Within r2SCAN, an O-for-C substitution (O_C) (site 2 of 2) in monoclinic Zr8C3N2 (space group C2/m) (1 in every 6 substituted) is found to have a ΔE_sub of -2.9 eV.
Within HSE06, a Ni-for-Pd substitution (Ni_Pd) (14-fold site) in orthorhombic Pd3B (space group Pnma) (1 in every 24 substituted) is found to have a ΔE_sub of 0.8 eV.
An Au-for-Pt substitution (Au_Pt) (site 2 of 3) in orthorhombic Y2Pt4NiGa3 (space group C222) (1 in every 12 substituted) was studied in r2SCAN, where its ΔE_sub equals 1.1 eV.
K substituting for Ba in BaPtBi (space group P-6m2) (1 in 8) was studied in r2SCAN+SOC (remark: doubtful: it includes the strain energy of another functional's geometry), where its ΔE_sub equals 1.8 eV.
Within r2SCAN, a Pb-for-Sb substitution (Pb_Sb) (5-fold site) in tetragonal Sr2MgIr4Sb3 (space group P-4m2) (1 in every 12 substituted) is found to have a ΔE_sub of 1.1 eV.
Within HSE06, a Se-for-Cl substitution (Se_Cl) in tetragonal La3Ga4Cl (space group I4/mcm) (1 in every 4 substituted) is found to have a ΔE_sub of -0.5 eV.
Within r2SCAN, a Ge-for-P substitution (Ge_P) in orthorhombic AlB4N3P2 (space group Imm2) (1 in every 10 substituted) is found to have a ΔE_sub of 3.6 eV.
Within r2SCAN+D3(BJ), Lu substituting for Sn (3-fold site) in Sn3O4 (space group P21/c) (1 in 12) is found to have a ΔE_sub of -2.5 eV.
Co substituting for Pt in Nb2PtSi2 (space group P4/mbm) (1 in 6) was studied in optPBE-vdW (remark: doubtful: it includes the strain energy of another functional's geometry), where its ΔE_sub equals 0.5 eV.
A P-for-C substitution (P_C) in cubic Mo3Al2C (space group P4_132) (1 in every 4 substituted) was studied in LDA (remark: doubtful: it includes the strain energy of another functional's geometry), where its ΔE_sub equals -0.1 eV.
Within r2SCAN, an I-for-Cl substitution (I_Cl) in tetragonal BaBi4O6Cl2 (space group I4/mmm) (1 in every 4 substituted) (remark: doubtful: it includes the strain energy of another functional's geometry) is found to have a ΔE_sub of 0.9 eV.
A Lu-for-Sr substitution (Lu_Sr) (7-fold site) in rhombohedral Sr4HgPb2 (space group R-3m) (1 in every 16 substituted) was studied in r2SCAN+rVV10, where its ΔE_sub equals 1.1 eV.
Fe substituting for Ga in Mo4GaSe8 (space group F-43m) (1 in 4) was studied in r2SCAN, where its ΔE_sub equals 1.1 eV.
A Ru-for-Ir substitution (Ru_Ir) in tetragonal TiTaIr2Co4 (space group P4mm) (1 in every 8 substituted) was studied in r2SCAN, where its ΔE_sub equals 0.7 eV.
Within PBEsol, Sc substituting for Mg in MgMo3S4 (space group P-1) (1 in 4) is found to have a ΔE_sub of -0.6 eV.
An In-for-Nb substitution (In_Nb) in 2H-niobium disulfide (1 in every 8 substituted) was studied in MACE-MPA-0 (machine-learned potential) (remark: doubtful: it includes the strain energy of another functional's geometry), where its ΔE_sub equals 3.5 eV.
Within SevenNet-0 (machine-learned potential), a La-for-Sr substitution (La_Sr) in orthorhombic SrCuO2 (1 in every 8 substituted) is found to have a ΔE_sub of -1.8 eV.
Ga substituting for Zn (site 1 of 2) in CdZn3S4 (space group P-4m2) (1 in 12) was studied in HSE06 (remark: doubtful: it includes the strain energy of another functional's geometry), where its ΔE_sub equals 1.8 eV.
Fe on a lattice site (Fe_Ni) in hcp nickel (1 in every 36 substituted) was studied in r2SCAN+rVV10, where its ΔE_sub equals -0.6 eV.
Within r2SCAN+SOC, a Cd-for-Hg substitution (Cd_Hg) in monoclinic MgHgZnTe3 (space group Cm) (1 in every 6 substituted) (remark: doubtful: it includes the strain energy of another functional's geometry) is found to have a ΔE_sub of -0.7 eV.
Within r2SCAN, an Ag-for-In substitution (Ag_In) in indium monotelluride-II (1 in every 16 substituted) is found to have a ΔE_sub of 0.2 eV.
Within PET-OMat-S (machine-learned potential), a Cr-for-Mo substitution (Cr_Mo) in trigonal TiTa2Mo6 (space group P-31m) (1 in every 18 substituted) is found to have a ΔE_sub of 0.5 eV.
A Hf-for-Y substitution (Hf_Y) in trigonal YNiIn (space group P31m) (1 in every 9 substituted) was studied in HSE06, where its ΔE_sub equals 0.5 eV.
Within LDA, Cl substituting for S in Mg3CdS4 (space group P-43m) (1 in 16) is found to have a ΔE_sub of 1.0 eV.